* AuInSSe (R3m, No. 160): PBE+D3 density of states within about 0.2 eV of the Fermi level 0.491 states/eV per atom, mean Fermi velocity 5.235 10⁵ m/s
* MgCdTe2 (P-4m2): DFT (PBE) formation energy -0.66 eV per atom
* TaV2CN2 (Amm2), -0.8% biaxial strain in the (001) plane: DFT (r2SCAN) volume 9.4 Å³ per atom
* Ta₃Mo₃ZnGe (R3, No. 146): DFT (PBE) volume 16.2 Å³ per atom
* GaB₂AsSb₂ (P3m1, No. 156): MACE-MPA-0 (machine-learned potential) (remark: doubtful: it relaxed to a cell whose proportions differ from the given one's by over 8%) lowest optical phonon at the zone centre (negative if imaginary) 49.48 cm⁻¹
* stannite-type Cu₂CoSnS₄: DFT (PBE) density of states within about 0.2 eV of the Fermi level 0.317 states/eV per atom, spin polarisation near the Fermi level -40.05 %, largest spin moment on one atom 2.051 μB
* LiNbO₃ (P4mm, No. 99): B3LYP calculated band gap 3.62 eV [measured: LiNbO3 (R3c): optical gap 3.7 eV (single crystal)]
* Si₂CGe (R3m, No. 160), (0001) in-plane biaxial strain of +4.5%: DFT (PBE) density of states within about 0.2 eV of the Fermi level 0.066 states/eV per atom, energy relative to the unstrained cell 40.11 meV/atom, mean in-plane stress, positive in tension 8.481 GPa
* WSe₃ (P4̄2₁m, No. 113): PET-MAD-S 1.6 (machine-learned potential) (remark: doubtful; without LO-TO splitting) highest zone-center phonon frequency 357 cm⁻¹
* TaMoSe4, sheet: DFT (PBEsol) work function 5.46 eV
* CsBaI3 (Pm-3m): DFT (PBE) mean electron effective mass 0.39 electron masses
* NaTl-type LiCd: WC lowest optical phonon at the zone centre (negative if imaginary) 131.1 cm⁻¹
* TiRuIrAl (P4mm, No. 99), (110) in-plane biaxial strain of +2.4%: DFT (PBEsol) (remark: without LO-TO splitting) highest zone-center phonon frequency 384 cm⁻¹
* LaTa3O9 (C2/m), +1.6% uniaxial strain along [001], other dimensions held: DFT (PBEsol) (remark: doubtful) hole mass (harmonic mean over directions) 1.596 m_e
* WNbSe₂Te₂ (P3m1, No. 156): rev-vdW-DF2 volume 23.7 Å³ per atom
* Ge₅SiC₂ (R3m, No. 160), (0001) in-plane biaxial strain of +1%: DFT (PBEsol) volume 16.9 Å³ per atom
* Cs₂PbBrI₅ (I4mm, No. 107): DFT (r2SCAN) (remark: doubtful) density of states within about 0.2 eV of the Fermi level 0.210 states/eV per atom
* TaNbAs₂ (Imm2, No. 44), +2.4% equibiaxial strain in (100), other strain components zero: DFT (r2SCAN) energy relative to the unstrained cell 22.90 meV/atom, mean in-plane stress, positive in tension 8.483 GPa
* PdNiGe₂ (P2₁/m, No. 11): DFT (LDA) (remark: doubtful: it includes the strain energy of another functional's geometry) formation energy -0.44 eV per atom
* Na₈MnO₆ (P6₃cm, No. 185): DFT (r2SCAN) net magnetic moment 0.20 μB per atom
* cubic perovskite CsGeBr₃: DFT (r2SCAN) lowest optical phonon at the zone centre (negative if imaginary) -105.4 cm⁻¹
* RbPb₂Cl₅ (I4/mcm, No. 140), at a pressure of 3 GPa: GLLB-SC mean electron effective mass 0.55 electron masses
* ZrNbCN (P4mm), -3% uniaxial strain along [001]: DFT (r2SCAN) volume 11.5 Å³ per atom
* Ag₂La₂Si₃O₁₀ (I4/mmm, No. 139): DFT (PBEsol) lowest optical phonon at the zone centre (negative if imaginary) 25.88 cm⁻¹